Computed values

r2SCAN gives Cl_i–Bi_Si in diamond cubic Si (total magnetic moment 0 μB for q = +2 and 1 μB for q = +1) (remark: one charge is never the lowest (negative U); the pair isn't bound at some charges) a mass-weighted atomic displacement between the relaxed +2 and +1 charge states of 1.99 amu^½ Å and a maximum ionic displacement between the +2 and +1 charge states of 0.26 Å.

r2SCAN+rVV10 predicts that SiH2(NEt2)2 adsorbed on bare rutile SnO2(110) (coverage 0.58 per nm², reacted: its Si on 1 O, rearranged, and in the adsorbate 1 Si-H bond opened and 1 N-H bond formed) (remark: not checked against measurements; electrons probably enter the slab's conduction band, so it's sensitive to the cell and method; depends on the slab's thickness; other products may be lower) has a reactive adsorption energy from the gas (negative if exothermic) of -4.42 eV.

r2SCAN on HSE06 geometries predicts that a W_In center in ZnGaInO4 in #10 (Ga and Zn ordered in rows, charge +1, spin 1, on the In site with 6 O at a mean 2.19 Å, about C2h symmetry, nucleus: Ga with 5 O at 1.86 to 2.16 Å, 3.61 Å from the atom with the most spin, mean of 2 alike) (remark: sensitive to the k-mesh; rough, as it's sensitive to the k-mesh; the isotropic part lacks core polarization; in a test radical the isotropic part was over 25% off the all-electron value) has a gallium-69 contact hyperfine constant of 15.2 MHz and an axial hyperfine coupling constant b of ⁶⁹Ga (with A∥ = a + 2b) of 0.70 MHz.

DD-PBE0 on HSE06 geometries predicts that H_i–F_O in bixbyite Y2O3 (charge -1, spin 1/2, about C1 symmetry, nucleus: Y with 6 O at 2.25 to 2.37 Å, 3.74 Å from the atom with the most spin) (remark: hardly checked against measurements for such a metal; the orbital term is left out, and may be large; the isotropic part lacks core polarization) has a ⁸⁹Y Fermi contact coupling a_iso of -21.8 MHz and an anisotropic ⁸⁹Y hyperfine parameter b (A∥ = a + 2b) of -2.79 MHz.

transition-state theory on HSE06-D3(BJ)//r2SCAN+rVV10 gives the reaction N-H* + YCp3 → N-Y(C5H5)2* + CpH (first ligand exchange) on β-phase Si3N4(0001) at coverages of 6.0 NH2 nm⁻² and 6.0 NH nm⁻² (A_cell = 1.50 nm²) (remark: r2SCAN+rVV10 missed its lab check on barriers) a log10 of the rate constant (s⁻¹) for reaction from the adsorbed state at 100 °C of -10.1, a log10 of the rate constant (s⁻¹) for reaction from the adsorbed state at 200 °C of -5.4, a log10 of the rate constant (s⁻¹) for reaction from the adsorbed state at 300 °C of -2.3 and a log10 of the rate constant (s⁻¹) for reaction from the adsorbed state at 400 °C of -0.1.

optB88-vdW//rev-vdW-DF2 predicts that the surface reaction Hf(NH)I3_ads → Hf(NH)I2_ads + I_ads on HfN(100), Hf/N termination (remark: this method puts whole depositions too far uphill) has an energy change of the surface reaction, each species adsorbed on its own of 0.49 eV.

r2SCAN+rVV10//rev-vdW-DF2 predicts that CH3 coadsorbed with a pre-existing acetylacetonate adlayer (2.6 acac per nm²) on a Co/Si-terminated CoSi(100) slab (1.56 nm² cell, acac: acetylacetonate) (remark: the same calculation in rev-vdW-DF2 missed its lab check on clean surfaces; the slab's lower magnetic state isn't used; the clean surface's cell may differ in width) has a shift in adsorption energy vs. the clean surface (positive if weaker) of 0.83 eV.

optB88-vdW on rev-vdW-DF2 geometries predicts that an ordered monolayer of the phosphonic acid C11H23O3P (R-PO(OH)2 → RPO3H* + H*, R = undec-10-enyl, H* on a surface anion) on clean anatase TiO2(101) surface (grafting density 5.17 molecules/nm², 2 per simulation cell) (remark: not checked against measurements; protons moved, so the layer isn't quite the equation's product) has a ΔE_rxn per molecule (vs uncoated surface + gas, negative if favourable) of -3.16 eV.

harmonic transition-state theory on RPBE//rev-vdW-DF2 gives the reaction SiHCl3* → SiHCl2* + Cl* on Si-terminated PtSi(011) (axes b < a < c) precovered with 6.3 Cl per nm² (slab cell with a surface area of 1.58 nm²) (remark: the layer rearranges into a higher form than its reference, and a lower one may exist; the barrier may be too high, as the path starts above the reactants' lowest state; the surface itself rearranges) a log10 of the reverse rate coefficient in s⁻¹ per surface site at 300 °C, for unit coverages of the reacting species of 2.9.

r2SCAN+rVV10 predicts that polar o-ZrO2 co-doped with cation-site Sc (3.12%) and anion-site Cl (1.56%) (all stresses relaxed to zero, one SQS model Zr31ScO63Cl, homogeneous (not domain-wall) switching with polar and spacer layers swapped) (remark: not checked against measurements) has an energy difference between the reversed and initial states at fixed dopant positions of 30.9 meV per formula unit and a P_s along c (ΔP/2) of 50.4 μC/cm².

PBEsol on r2SCAN+rVV10 geometries predicts that a shorted ferroelectric capacitor with P4mm PbZr0.5Ti0.5O3(001) meeting the terminal Ir plane of IrAl(001) at both interfaces (16 cation planes thick, ending in (Zr,Ti)O2 below and PbO above, ordered alloy, CsCl-type IrAl strained to fit the film, abrupt single-domain model, polarized away from the top interface) (remark: the same calculation in HSE06 missed its lab check; the electrode is strained by up to 5.7%; carriers spilled into the film in r2SCAN+rVV10, so barriers and fields reflect a pinned band edge, not the interface) has an electron barrier Φ_e at the interface with negative bound polarization charge of 1.14 eV, an n-type SBH (polarization into the interface) of -0.25 eV, a hole barrier height for polarization directed away from the interface of 1.28 eV and a hole barrier Φ_h at the interface with positive bound polarization charge of 2.66 eV.

r2SCAN gives C off-centre on a vacant Ni site in NiSi in Pnma (MnP type structure, 96-site supercell) a Bader charge on C of -2.54 e, a d_min(C-Si) of 1.89 Å, an off-centre shift of carbon relative to its lattice site of 0.91 Å, a CN(C) of 5, a relaxation volume of 1.5 Å³ and a minimum elastic dipole eigenvalue P_min of -6.4 eV.

r2SCAN gives an H atom (neighbours Zn at 1.66 Å (which has 2 O), In at 1.79 Å (5 O); nearest O at 2.62 and 2.64 Å) at an O vacancy with one H 3.0 Å away (charge 0; as H on metal; the missing O was bonded to 2 In and 2 Zn; the metals nearest to the vacant site are In at 1.8 Å, Zn at 2.1 Å, Zn at 2.1 Å, Zn at 2.5 Å and Zn at 3.4 Å) in amorphous indium gallium zinc oxide with an atomic ratio of In:Ga:Zn = 2:1:3 (remark: a learned potential made the glass; the structure isn't a minimum in HSE06; this form is never the stable one in HSE06) a N_s↑ − N_s↓ in the atom's PAW sphere of 0.005 electrons.

PBEsol on HSE06 geometries predicts that Si on Zr's site next to Ta on Zr's site in monoclinic ZrO2 in P21/c (charge 0, spin 1/2, about C1 symmetry, nucleus: Ta with 7 O at 1.95 to 2.27 Å, part of the defect, 3.74 Å from the atom with the most spin) (remark: transition-metal guests' couplings missed their lab check; this charge is never the stable one; the PAW potential made test molecules' isotropic parts too large; the isotropic part lacks core polarization) has an isotropic hyperfine interaction parameter for tantalum-181 of -9.08 MHz.

r2SCAN gives erbium-doped Hf0.5Zr0.5O2 in the polar Pca2_1 phase, Er on 6.25% of cation sites with compensating V_O on 1.56% of O sites (-2% biaxial strain relative to the polar phase's (001) plane, lowest-energy orientation for this phase, one Hf15Zr15Er2O63 SQS cell) (remark: not checked against measurements) a short lattice constant of the pseudocubic cell of 4.964 Å, a pseudocubic lattice parameter b_pc, with a_pc ≤ b_pc ≤ c_pc of 5.171 Å and a pseudocubic long-axis length of 5.299 Å.

r2SCAN+rVV10 gives one H2 molecule on free-standing graphene with a 16-atom hole (four rings, fused as in pyrene) whose 10 rim atoms are replaced by O (bound by physisorption) a greatest distance by which a membrane atom is displaced of 0.01 Å and a total magnetic moment of 0.00 μB.